At the r2SCAN+rVV10 shifted to the HSE06 gap level, C12H10Cu3N36O2 (P-1) shows a refractive index n at 27° from [100] (λ = 589 nm) of 1.64, a refractive index for 589 nm light polarised at an angle of 37° to the b-axis of 1.96 and a principal refractive index at 589 nm (axis inclined 9° to c) of 2.03. According to r2SCAN+rVV10 shifted to the HSE06 gap, triclinic C24H20BrNO3 (P1, #1) has a refractive index for 589 nm light polarised at an angle of 10° to the b-axis of 1.70, a refractive index n at 26° from [100] (λ = 589 nm) of 1.81 and a principal refractive index at 589 nm (axis inclined 27° to c) of 1.84. At the r2SCAN+rVV10 shifted to the HSE06 gap level, C9H10O3 (P21) shows a principal refractive index at 589 nm (axis inclined 34° to c) of 1.68, a b-axis refractive index at 589 nm of 1.69 and a refractive index n at 32° from [100] (λ = 589 nm) of 1.78. According to r2SCAN shifted to the HSE06 gap, Li2PmSmSe4 (P2/m) has a RI (589 nm, ⊥ bc plane) of 2.61, a b-axis refractive index at 589 nm of 2.76 and a refractive index along the c axis at 589 nm of 2.76. At the r2SCAN shifted to the HSE06 gap level, monoclinic MoMn2P12 (C2/c, #15) shows a refractive index n at 41° from [100] (λ = 589 nm) of 4.72, a principal refractive index at 589 nm (axis inclined 15° to c) of 4.83 and a b-axis refractive index at 589 nm of 4.88. At the r2SCAN+rVV10 shifted to the HSE06 gap level, monoclinic C4H8ClN3O (P21/c, #14) shows a principal refractive index at 589 nm (axis inclined 55° to c) of 1.53, a b-axis refractive index at 589 nm of 1.74 and a refractive index n at 20° from [100] (λ = 589 nm) of 1.77. According to r2SCAN shifted to the HSE06 gap, tetragonal LuBi2O4Br (P4/mmm, #123) has a refractive index for 589 nm light polarised normal to the c axis of 2.40 and a refractive index along the c axis at 589 nm of 2.32. At the r2SCAN+rVV10 shifted to the HSE06 gap level, triclinic C24H24N4O4Si (P-1, #2) shows a refractive index n at 11° from [100] (λ = 589 nm) of 1.61, a refractive index for 589 nm light polarised at an angle of 23° to the b-axis of 1.84 and a principal refractive index at 589 nm (axis inclined 24° to c) of 1.92. According to r2SCAN shifted to the HSE06 gap, monoclinic TlAg(SO4)2 (C2/m, #12) has a b-axis refractive index at 589 nm of 1.85, a refractive index n at 43° from [100] (λ = 589 nm) of 1.85 and a principal refractive index at 589 nm (axis inclined 42° to c) of 2.01. According to r2SCAN+rVV10 shifted to the HSE06 gap, tetragonal Ca4BiTe2I (I4/mmm, #139) has a refractive index for 589 nm light polarised normal to the c axis of 3.00 and a refractive index along the c axis at 589 nm of 2.98. According to r2SCAN+rVV10 shifted to the HSE06 gap, triclinic C15H16INO (P-1, #2) has a principal refractive index at 589 nm (axis inclined 44° to c) of 1.67, a refractive index for 589 nm light polarised at an angle of 36° to the b-axis of 1.99 and a refractive index n at 30° from [100] (λ = 589 nm) of 2.96. According to r2SCAN+U shifted to the HSE06 gap, tetragonal K2NaMnF6 (I4/mmm, #139) has a refractive index for 589 nm light polarised normal to the c axis of 1.48 and a refractive index along the c axis at 589 nm of 1.42. According to r2SCAN+rVV10 shifted to the HSE06 gap, monoclinic Na3Pb2PaTe6 (C2/m, #12) has an index of refraction at 589 nm for light polarized perpendicular to the ab-plane of 3.09, a b-axis refractive index at 589 nm of 3.76 and a refractive index n_a at 589 nm of 3.77. At the r2SCAN+U shifted to the HSE06 gap level, rhombohedral CoAl3O6 (R3, #146) shows a refractive index for 589 nm light polarised normal to the c axis of 1.97 and a refractive index along the c axis at 589 nm of 1.96. At the r2SCAN+rVV10 shifted to the HSE06 gap level, triclinic C16H16FN3O4 (P-1, #2) shows a refractive index n at 36° from [100] (λ = 589 nm) of 1.66, a principal refractive index at 589 nm (axis inclined 29° to c) of 1.81 and a refractive index for 589 nm light polarised at an angle of 52° to the b-axis of 2.14. At the r2SCAN+rVV10 shifted to the HSE06 gap level, FrHgCmSe3 (Cmcm) shows a refractive index n_a at 589 nm of 2.74, a b-axis refractive index at 589 nm of 2.55 and a refractive index along the c axis at 589 nm of 2.83. According to r2SCAN shifted to the HSE06 gap+SOC, rhombohedral Cs2Pb(CO3)2 (R-3m, #166) has a refractive index for 589 nm light polarised normal to the c axis of 1.84 and a refractive index along the c axis at 589 nm of 1.66. At the r2SCAN shifted to the HSE06 gap level, orthorhombic CsCuZrS3 (Cmcm, #63) shows a refractive index n_a at 589 nm of 2.92, a b-axis refractive index at 589 nm of 2.57 and a refractive index along the c axis at 589 nm of 3.27. According to r2SCAN+rVV10 shifted to the HSE06 gap, triclinic YPSe2S2 (P-1, #2) has a principal refractive index at 589 nm (axis inclined 31° to c) of 2.44, a refractive index for 589 nm light polarised at an angle of 23° to the b-axis of 2.50 and a refractive index n at 17° from [100] (λ = 589 nm) of 2.66. At the r2SCAN+rVV10 shifted to the HSE06 gap level, rhombohedral AgVBr6 (R-3, #148) shows a refractive index for 589 nm light polarised normal to the c axis of 1.76 and a refractive index along the c axis at 589 nm of 1.18. According to r2SCAN+rVV10 shifted to the HSE06 gap, monoclinic CH3N4NaO2 (P21/c, #14) has a refractive index n at 24° from [100] (λ = 589 nm) of 1.45, a principal refractive index at 589 nm (axis inclined 42° to c) of 1.74 and a b-axis refractive index at 589 nm of 1.76. At the r2SCAN+rVV10 shifted to the HSE06 gap level, Cs4(SH)2Se (I4/mmm) shows a refractive index for 589 nm light polarised normal to the c axis of 1.91 and a refractive index along the c axis at 589 nm of 2.03. According to r2SCAN shifted to the HSE06 gap, orthorhombic Y3AsO7 (Cmcm, #63) has a refractive index n_a at 589 nm of 1.97, a b-axis refractive index at 589 nm of 1.97 and a refractive index along the c axis at 589 nm of 1.98. At the r2SCAN+rVV10 shifted to the HSE06 gap level, orthorhombic MgHfSe3 (Cmc21, #36) shows a refractive index n_a at 589 nm of 3.26, a b-axis refractive index at 589 nm of 2.85 and a refractive index along the c axis at 589 nm of 3.11. At the r2SCAN shifted to the HSE06 gap level, monoclinic Li3OsH7 (Cm, #8) shows a refractive index n at 7° from [100] (λ = 589 nm) of 2.03, a b-axis refractive index at 589 nm of 2.05 and a refractive index at 589 nm nearly normal to the ab plane of 2.09. At the r2SCAN shifted to the HSE06 gap level, triclinic Tl2Cu3(SeO3)6 (P-1, #2) shows a principal refractive index at 589 nm (axis inclined 55° to c) of 1.92, a principal refractive index at 589 nm (axis inclined 42° to c) of 1.99 and a refractive index for 589 nm light polarised at an angle of 36° to the b-axis of 2.10. According to r2SCAN+rVV10 shifted to the HSE06 gap, trigonal NaLiThBr6 (P-31c, #163) has a refractive index for 589 nm light polarised normal to the c axis of 1.87 and a refractive index along the c axis at 589 nm of 1.85. At the r2SCAN+U shifted to the HSE06 gap level, monoclinic RbUTiO5 (C2/c, #15) shows a refractive index n at 8° from [100] (λ = 589 nm) of 1.92, a b-axis refractive index at 589 nm of 1.98 and a refractive index at 589 nm nearly normal to the ab plane of 1.98. According to r2SCAN+rVV10 shifted to the HSE06 gap, C12H16Cl4CuN2 (C2/c) has a principal refractive index at 589 nm (axis inclined 14° to c) of 1.62, a b-axis refractive index at 589 nm of 1.77 and a refractive index n at 49° from [100] (λ = 589 nm) of 1.84. At the r2SCAN shifted to the HSE06 gap level, monoclinic Ba2YCu5S6 (C2/m, #12) shows a refractive index n at 18° from [100] (λ = 589 nm) of 2.76, a principal refractive index at 589 nm (axis inclined 20° to c) of 2.85 and a b-axis refractive index at 589 nm of 2.86. According to r2SCAN+rVV10 shifted to the HSE06 gap, monoclinic BaIn2P2 (P2/m, #10) has a b-axis refractive index at 589 nm of 3.86, a refractive index n at 47° from [100] (λ = 589 nm) of 3.94 and a principal refractive index at 589 nm (axis inclined 41° to c) of 4.11. At the r2SCAN shifted to the HSE06 gap level, trigonal NaRhSe2 (P-3m1, #164) shows a refractive index for 589 nm light polarised normal to the c axis of 5.32 and a refractive index along the c axis at 589 nm of 4.09.